Calculated properties

Formula  Space group  Theory  Remark  Result
Re  P63/mmc  DFT-r2SCAN  not checked against measurements  bulk ballistic conductance per unit area along [1-100] at 300 K 1.11 ×10¹⁵ S/m²
AlSc  #221  DFT-r2SCAN  not checked against measurements  bulk ballistic conductance per unit area along [10-1] at 300 K 0.387 ×10¹⁵ S/m²
Ni  Fm-3m  RPBE on rescaled PBEsol geometries  not checked against measurements  bulk ballistic conductance per unit area along [1-10] at 300 K 1.74 ×10¹⁵ S/m²